Calculated properties

Ba2MgSn6 (P-3m1); r2SCAN+D3(BJ)-ATM; volume 29.9 Å³ per atom
Au4 Ga2 In1 (R-3m), (10-11) surface, 7.3 Å film; HISS; density of states within about 0.2 eV of the Fermi level 0.323 states/eV per atom
HNiOCl (P63mc); DFT (r2SCAN); magnetic moment 0.50 μB per atom
Sc6 Sn1 Zn5 (Cmmm), (010) surface, 21.3 Å film; DFT (PBEsol); surface energy 1.52 J/m²
zincblende HgSe, Ir_Hg, 1 in 16; DFT (r2SCAN) (remark: doubtful: the moment doesn't fit the electron count, so bands are partly filled on this k-mesh); computed gap between filled and empty levels 0.000 eV
S5 Se1 Ta1 W2 (Cm); LDA (VWN); density of states within about 0.4 eV of the Fermi level 0.381 states/eV per atom
Al1 La3 O6 (Cmc21), P_O (site 3 of 4), 1 in 24; GW (G₀W₀@HSE06) (remark: doubtful); computed widest gap near the Fermi level 2.564 eV
Ga1 N1 Ti6, (11-20) film, about 12 Å thick (on the ordered crystal's own axes), with Hf for the outermost Ti; DFT (LDA); work function 3.79 eV